First-principles data

With LDA, we obtain for hcp Ru in P63/mmc (+2% biaxial strain in the (0001) plane, other dimensions held) a lowest optical phonon at the zone centre (negative if imaginary) of 202.9 cm⁻¹.

Calculations on CrMn$_2$AlN in #123 with LDA yield a density of 6.574 g/cm³, a mean distance to the nearest neighbour of 2.000 Å, a lattice constant a of 3.716 Å, a lattice constant c of 7.421 Å and a mean distance from the Al site to its 12 nearest neighbours of 2.627 Å.

Calculations on Li2TaNbO6 in R-3 with SevenNet-l3i5 (machine-learned potential) yield a bulk modulus of 138 GPa.

Calculations on Cu$_3$Au in #221 (lattice parameters set to Ag$_3$Au values) with LDA (remark: doubtful) yield a mean Fermi velocity of 8.606 10⁵ m/s.

Calculations on a 2D sheet of NaNbCl$_6$ (biaxial in-plane strain ε = +3%) with HSE06@PBE yield an ionization potential of 8.7 eV.

With GGA-PBEsol, we obtain for LaTaP$_2$Cl$_2$ in #166 a volume of 22 Å³ per atom.

Calculations on TiOF2 in P4/mmm (at 1.5 GPa) with GGA-PBE yield a volume of 14 Å³ per atom.

Calculations on ordered Ge$_{0.5}$Si$_{0.5}$O$_2$ in #12 (1.5 GPa) with vdW-DF-cx yield a mean electron mass of 0.38 electron masses.